compound & space group & system & method & result \\
\hline
LaSbSiO$_6$ & P2$_1$/m & - & r²SCAN & density 5.28 g/cm³; energy above competing phases 159 meV/atom; cohesive energy 5.70 eV/atom \\
CsBa$_2$InPa$_2$O$_9$ & P-3m1 & - & r²SCAN & density 7.51 g/cm³; cohesive energy 6.22 eV/atom \\
YFeCo$_3$B & P6/mmm & - & r²SCAN & density 7.31 g/cm³; cohesive energy 5.11 eV/atom \\
AcHgN & C2/m & - & r2SCAN+rVV10 & density 10.43 g/cm³; energy above competing phases 135 meV/atom; cohesive energy 3.89 eV/atom; states at Fermi level 0.51 per eV per atom \\
CuBO3 & R-3c & - & r²SCAN & density 4.79 g/cm³; energy above competing phases 95 meV/atom; cohesive energy 5.25 eV/atom \\
CuZn$_2$GaSe$_4$ & I-4 & - & r2SCAN+rVV10 & density 5.48 g/cm³; energy above competing phases 6 meV/atom; cohesive energy 3.36 eV/atom \\
MnFe$_3$B & Pm-3m & - & r²SCAN & density 6.47 g/cm³; cohesive energy 4.52 eV/atom; states at Fermi level 0.578 per eV per atom \\
Ti$_2$OsIr & Fm-3m & spin-unpolarized & r²SCAN & density 13.51 g/cm³; cohesive energy 6.98 eV/atom; states at Fermi level 0.87 per eV per atom \\
beta′-NdMg$_7$ & Pmmn & - & PBE & density 2.65 g/cm³; energy above competing phases 8 meV/atom; states at Fermi level 0.48 per eV per atom \\
CsCd$_3$ScTe$_5$ & R3m & - & r²SCAN & density 5.33 g/cm³; energy above competing phases 32 meV/atom; cohesive energy 2.84 eV/atom \\
K$_2$LiAlP$_2$ & Ibam & - & r²SCAN & density 2.09 g/cm³; energy above competing phases -76 meV/atom; cohesive energy 3.07 eV/atom \\
Tl2CdF4 & I4/mmm & - & r2SCAN+rVV10 & density 7.93 g/cm³; energy above competing phases 23 meV/atom; cohesive energy 3.51 eV/atom \\
Sr2Ir3Cu7 & P6/mmm & - & r²SCAN & density 10.13 g/cm³; cohesive energy 4.45 eV/atom; states at Fermi level 0.547 per eV per atom \\
MgWN2 & P63/mmc & - & r²SCAN & density 10.13 g/cm³; energy above competing phases -198 meV/atom; cohesive energy 5.89 eV/atom \\
BaSF & C2/m & - & r²SCAN & density 4.57 g/cm³; energy above competing phases -14 meV/atom; cohesive energy 4.90 eV/atom \\
LiBeSb & F-43m & - & r²SCAN & density 4.17 g/cm³; cohesive energy 2.88 eV/atom \\